{"formula": "CsAgCdTe2", "sg": "I-4m2", "xc": "r²SCAN", "directionally averaged hole effective mass (harmonic mean) [m_0]": 0.476}
{"formula": "Cu4Sn3Bi", "sg": "Pmm2, No. 25", "xc": "BEEF-vdW", "electronic density of states near the Fermi level (within about 0.4 eV) [states/eV per atom]": 0.391}
{"formula": "Sn3PbHgSe5", "sg": "Cm, No. 8", "xc": "GGA-PBEsol", "remark": "doubtful: the cells may differ in a second way, such as a distortion that only some of them made, so their differences needn't come from the stated change", "theoretical E_g [eV]": 0.0}
{"formula": "Al5BN3As3", "sg": "P3m1, No. 156", "case": "P on the N site (site 1 of 3), substitution level 1/12", "xc": "r²SCAN", "electronic density of states near the Fermi level (within about 0.4 eV) [states/eV per atom]": 0.073}
{"formula": "ordered Ge2.5Si4.5C", "sg": "Pmm2, No. 25", "case": "neutral vacancy on the Ge sublattice (next to 2 C and 2 Si), calculated in a cell of 32 atoms", "xc": "r²SCAN+SOC", "electronic density of states near the Fermi level (within about 0.4 eV) [states/eV per atom]": 0.121}
{"formula": "SrHN", "sg": "Cmcm, No. 63", "case": "(001) facet, 16.3 Å slab", "xc": "HSE06", "theoretical E_g [eV]": 2.2}
{"formula": "WIrRh", "case": "(010) film, about 9 Å thick (on the ordered crystal's own axes), with Ru for the outermost Ir", "xc": "HSE06", "workfunction [eV]": 5.0}
{"formula": "CeCu2Si2", "sg": "I4/mmm, No. 139", "xc": "r²SCAN", "lattice parameter a [Å]": 4.066, "c [Å]": 9.748, "calculated density [g cm⁻³]": 6.662, "average nearest-neighbor distance [Å]": 2.522, "shortest interatomic contact [Å]": 2.360, "experiment": "a = 4.1, c = 9.94 Å (ThCr2Si2 type)"}
{"formula": "SrCuCl4", "sg": "I4/mcm, No. 140", "xc": "r²SCAN", "photon energy at which the absorption coefficient reaches 10 μm⁻¹ [eV]": 3.295, "optical reflectivity at a wavelength of 589 nm [%]": 11.45, "refractive index at a wavelength of 589 nm": 1.971, "extinction coefficient k at 589 nm": 0.276, "refractive index at a wavelength of 193 nm": 2.261, "extinction coefficient k at 193 nm": 0.179}
{"formula": "eta-Nb3Cr3C", "case": "Ti on the Cr site (6-fold site), substitution level 1/12", "xc": "r²SCAN", "ΔE_sub [eV]": -0.1}
{"formula": "Y2ZrO5", "sg": "C2/c, No. 15", "xc": "HSEsol", "theoretical widest DOS gap near the Fermi level E_F [eV]": 5.862, "theoretical energy of the lowest unoccupied state relative to the highest occupied state [eV]": 5.862}
{"formula": "Ti4GaGeN2", "sg": "P-6m2, No. 187", "case": "Sn on the Ga site, substitution level 1/4", "xc": "MACE-MPA-0 (machine-learned potential)", "ΔE_sub [eV]": 0.5}
{"formula": "V2TaNb2C5", "sg": "C2/m, No. 12", "xc": "optB88-vdW", "electronic density of states near the Fermi level (within about 0.4 eV) [states/eV per atom]": 0.415}
{"formula": "Be3CdZn3S7", "sg": "R3m, No. 160", "case": "neutral vacancy on the S sublattice (site 6 of 7), 42 atoms per supercell, pure elements as reference", "xc": "HSE06", "remark": "doubtful: it includes the strain energy of another functional's geometry", "energy of formation [eV]": 1.4}
{"formula": "ordered Sr4As0.5P2.5", "sg": "I-4, No. 82", "case": "neutral H interstitial, calculated in a cell of 28 atoms", "xc": "HSEsol", "electronic density of states near the Fermi level (within about 0.4 eV) [states/eV per atom]": 0.612}
{"formula": "Ti5Mn4Fe", "sg": "P4/mmm, No. 123", "xc": "PBEsol+DMFT", "largest long-lived d-shell local moment in the paramagnetic state [μ_B]": 0.683, "largest unscreened (instantaneous) d-shell local moment [μ_B]": 2.092, "quasiparticle mass renormalisation": 1.583}
{"formula": "Rb2TiF5", "sg": "Immm, No. 71", "case": "(010) facet, 9.5 Å slab", "xc": "HSE06", "remark": "doubtful: it includes the strain energy of another functional's geometry", "E_surf [J/m2]": 0.5}
{"formula": "RuBiAs", "sg": "P21/c, No. 14", "xc": "r²SCAN", "enthalpy of formation [eV per atom]": -0.1}
{"formula": "TlGaO2", "sg": "Ima2", "case": "(010) surface, 8.0 Å film", "xc": "HSE06", "theoretical minimum direct energy gap [eV]": 2.809}
{"formula": "Ta5WPt2", "sg": "P-4m2", "xc": "GGA-PBEsol", "theoretical E_g [eV]": 0.0}
{"formula": "Sr4PbS5", "sg": "I4/mmm, No. 139", "xc": "PET-MAD-S 1.6 (machine-learned potential)", "wavenumber of the lowest-lying optical phonon at the Brillouin zone centre (negative if imaginary) [1/cm]": 40.15}
{"formula": "Ag3TeSe3Br", "sg": "R3m, No. 160", "case": "As on the Se site, substitution level 1/12", "xc": "HSE06", "remark": "doubtful: it includes the strain energy of another functional's geometry", "ΔE_sub [eV]": 1.2}
{"formula": "CsYIn2Br6", "sg": "R3, No. 146", "case": "I on the Br site (site 1 of 2), substitution level 1/18", "xc": "HSE06", "theoretical widest DOS gap near the Fermi level E_F [eV]": 3.477, "theoretical energy of the lowest unoccupied state relative to the highest occupied state [eV]": 3.477}
{"formula": "NbW2", "sg": "Cmmm", "case": "(010) surface, 13.5 Å film", "xc": "HSE06", "theoretical E_g [eV]": 0.0}
{"formula": "Mg3RuRh2Sn3", "sg": "P-62m, No. 189", "xc": "PET-OMat-S (machine-learned potential)", "remark": "without LO-TO splitting", "maximum zone-center phonon frequency (no LO-TO splitting) [1/cm]": 264}
{"formula": "V2MnBr6", "sg": "C2/m, No. 12", "case": "neutral vacancy on the Br sublattice (next to 3 V), 27 atoms per supercell, pure elements as reference", "xc": "SevenNet-0 (machine-learned potential)", "remark": "not the ground state; doubtful: it includes the strain energy of another functional's geometry", "energy of formation [eV]": 2.7}
{"formula": "RbGeSbBr6", "sg": "P312, No. 149", "case": "neutral native Rb interstitial, 27 atoms per supercell, pure elements as reference", "xc": "HSE06", "remark": "doubtful: the cell's symmetry or starting geometry may have kept it from a lower structure", "energy of formation [eV]": -1.1}
{"formula": "Sc4Ag2CuAl", "sg": "R-3m", "xc": "r²SCAN", "electronic density of states near the Fermi level (within about 0.4 eV) [states/eV per atom]": 0.753}
{"formula": "Ti4Ru5Ga", "sg": "P4/mmm, No. 123", "case": "(110) facet, 4.3 Å slab", "xc": "r²SCAN", "theoretical E_g [eV]": 0.0}
{"formula": "La2NiAu2", "sg": "C2/m, No. 12", "case": "(010) facet, 6.0 Å slab", "xc": "AM05", "electronic density of states near the Fermi level (within about 0.2 eV) [states/eV per atom]": 0.826}
{"formula": "trirutile WV2O6", "case": "Sc on the W site, substitution level 1/4", "xc": "r²SCAN", "electronic density of states near the Fermi level (within about 0.4 eV) [states/eV per atom]": 0.349, "spin polarization P close to the Fermi level [%]": 99.54, "total spin moment per cell [μ_B]": 13, "maximum atom-resolved spin moment [μ_B]": 1.516}
{"formula": "MgTa3B8", "sg": "P6/mmm", "case": "Ag substituting for Mg, 1 in 4", "xc": "HSE06", "remark": "doubtful", "ΔE_sub [eV]": 2.6}